{"compound": "Ca6Pd2Ag", "space_group": "Immm", "method": "r2SCAN meta-GGA", "plasma energy [eV]": 2.84, "r.m.s. Fermi speed [×10⁵ m/s]": 3.96, "λ × ρ_0 [×10⁻¹⁶ Ω m²]": 25.6, "lowest plasma frequency ω_p [eV]": 2.82, "maximum Drude plasma frequency [eV]": 2.89, "product of resistivity and electron mean free path along the most favourable axis [×10⁻¹⁶ Ω m²]": 25.5}
{"compound": "HoMoO4Br", "space_group": "P-1", "method": "r2SCAN meta-GGA", "n-type DOS effective mass [m₀]": 1.8, "effective DOS N_c (T = 300 K) [per cm³]": 6.1e+19, "spacing of the two lowest CBs [eV]": 0.13, "effective hole mass [m₀]": 1.2, "density of states effective mass of holes [m₀]": 5.7, "N_V (300 K) [per cm³]": 3.5e+20}
{"compound": "La4S3", "space_group": "R-3m", "method": "r2SCAN+rVV10", "CIE L*": 66, "CIELAB a*": 16, "b*": 16, "C*": 23}
{"compound": "La4Zn2GaAl", "space_group": "R-3m", "method": "r2SCAN meta-GGA", "Zn-site V_zz [×10²¹ V/m²]": 0.00, "Ga-site V_zz [×10²¹ V/m²]": 0.21, "EFG asymmetry parameter η at the Ga site": 0.00, "size of the Ga NMR quadrupolar coupling C_Q [MHz]": 0.879, "frequency of the uppermost Ga NQR line [MHz]": 0.439, "Al-site V_zz [×10²¹ V/m²]": -0.09}
{"compound": "ScNb6Sn5", "space_group": "R-3m", "method": "r2SCAN meta-GGA", "density of states at the Fermi level [per eV per atom]": 0.37}
{"compound": "HfTiAl", "space_group": "P63/mmc", "method": "r2SCAN meta-GGA", "Im ε_inter at ħω = 3 eV": 16, "Im ε_inter at ħω = 5 eV": 7.4}
{"compound": "Sb8Se3S9", "space_group": "P-1", "method": "r2SCAN+rVV10", "n-type DOS effective mass [m₀]": 1.2, "effective DOS N_c (T = 300 K) [per cm³]": 3.5e+19, "spacing of the two lowest CBs [eV]": 0.00, "effective hole mass [m₀]": 1.4, "density of states effective mass of holes [m₀]": 2.0, "N_V (300 K) [per cm³]": 7.3e+19}
{"compound": "K3NdTb2S6", "space_group": "C2/m", "method": "r2SCAN+rVV10", "m_e*[010] [m₀]": 0.50, "a-axis electron effective mass [m₀]": 0.50, "conduction-band effective mass normal to the (001) plane [m₀]": 0.72}
{"compound": "K2Hg2(SO3)Cl4", "space_group": "P21/m", "method": "r2SCAN meta-GGA", "n(K 3p) per atom summed over filled states": 6.0, "DOS-weighted average of E − E_VBM over occupied K 3p states [eV]": -11.88, "n(Hg 5d) per atom summed over filled states": 9.9, "DOS-weighted average of E − E_VBM over occupied Hg 5d states [eV]": -5.75, "n(O 2p) per atom summed over filled states": 4.9, "DOS-weighted average of E − E_VBM over occupied O 2p states [eV]": -3.18}
{"compound": "NaPbBiO3", "space_group": "P21/m", "method": "r2SCAN+rVV10", "hull distance [meV/atom]": 48, "E_coh per atom [eV per atom]": 3.95, "mass per unit volume [g cm⁻³]": 7.92, "formation enthalpy with spin-orbit coupling [eV per atom]": -1.287}
{"compound": "Ni2CuGa2", "space_group": "P4/mbm", "method": "r2SCAN meta-GGA", "plasma energy [eV]": 4.97, "r.m.s. Fermi speed [×10⁵ m/s]": 5.27, "λ × ρ_0 [×10⁻¹⁶ Ω m²]": 11.6, "lowest plasma frequency ω_p [eV]": 4.67, "maximum Drude plasma frequency [eV]": 5.51, "product of resistivity and electron mean free path along the most favourable axis [×10⁻¹⁶ Ω m²]": 8.27}
{"compound": "MgAu2Zn", "space_group": "P63/mmc", "method": "r2SCAN meta-GGA", "N(E_F) with SOC [per eV per atom]": 0.34}
{"compound": "Y2IrAs", "space_group": "Amm2", "method": "r2SCAN meta-GGA", "CIE L*": 75, "CIELAB a*": -5, "b*": -1, "C*": 5}
{"compound": "Ba2Ag2Sn", "space_group": "C2/c", "method": "r2SCAN meta-GGA", "n(Ba 5p) per atom summed over filled states": 6.0, "barycentre of the filled part of the Ba 5p band referenced to the Fermi energy [eV]": -14.36, "n(Ag 4d) per atom summed over filled states": 9.9, "barycentre of the filled part of the Ag 4d band referenced to the Fermi energy [eV]": -5.06, "n(Sn 5s) per atom summed over filled states": 1.7, "barycentre of the filled part of the Sn 5s band referenced to the Fermi energy [eV]": -7.10}
{"compound": "Cd3PCl3", "space_group": "P-3m1", "method": "r2SCAN+rVV10", "bulk modulus divided by modulus of rigidity": 3.15, "longitudinal acoustic velocity [km/s]": 3.67, "shear-wave speed c_s [km/s]": 1.74, "mean sound velocity v_m [km/s]": 1.95, "θ_Debye [K]": 197, "theoretical minimum κ_L [W/(m·K)]": 0.46}
{"compound": "Zn11AlSn", "space_group": "C2/m", "method": "r2SCAN meta-GGA", "real dielectric function ε_1(633 nm)": -46, "imaginary part of the dielectric constant at a wavelength of 633 nm": 28}